At the r2SCAN on HSE06 geometries level, an O interstitial defect in wurtzite GaN (space group P63mc) (charge -1, spin 1/2, about Cs symmetry, nucleus: Ga with 4 N at 1.83 to 1.97 Å, 1.83 Å from the atom with the most spin) (remark: this charge is never the stable one; the sign means little, as η is near 1) shows a C_Q(⁶⁹Ga) of -23.0 MHz.